Simulation summary

Formula, Symmetry, Case, Method, Remark, Result
CsCl-type thallous iodide, "Pm-3m, no. 221", -, DFT-LDA, doubtful, direction-averaged hole mass mh (harmonic mean) 0.464 m₀
Al6P5As, "P-4m2, no. 115", at a pressure of 4 GPa, DFT (PBE), -, V/N 20 Å3/atom
ordered Ga0.5Al0.5As0.25Sb0.75, "R3m, no. 160", -2.25% axial strain along [0001] at fixed cross-section, PET-OMat-S (machine-learned potential), -, minimum optical phonon frequency ω_min at the Γ point (imaginary modes negative) 36.03 cm-1
Ti2CoCu, "P4/mmm, no. 123", "[100], [001] shear strain component = +2.25%", DFT (PBEsol), -, mean nearest-neighbour distance 2.541 Å; min. Cu–1NN distance 2.623 Å; longest Cu–neighbour distance in the first coordination sphere 3.109 Å